Simulation summary

At the HISS level, Si on Hf's site near the interface of monoclinic HfO2(001) on amorphous SiO2 (site 3.9 Å inside monoclinic HfO2, counted from interface 1, coordinated to 7 O) (remark: one site in one model; a metastable level in HSE06; the same calculation in HSE06 missed its lab check) shows a 0/-1 transition energy with respect to the valence-band top of monoclinic HfO2 of 5.65 eV and a -1/-2 transition energy with respect to the valence-band top of monoclinic HfO2 of 5.71 eV.